Tl2Fe2O7 (Fd-3m, no. 227) by DFT (r2SCAN) -> calculated bandgap 0.27 eV
RbNbTe2 (11-20) (P6_3/mmc, no. 194) by DFT (r2SCAN) -> surface energy 0.26 J m⁻²
Ca(HSO4)2 (P-1, no. 2) by r2SCAN+rVV10 -> rigidity modulus 11 GPa, E 28 GPa
Sr2Ag2SeSF2 (P4mm) by hybrid DFT (HSE06) -> V/N 19.7 Å3/atom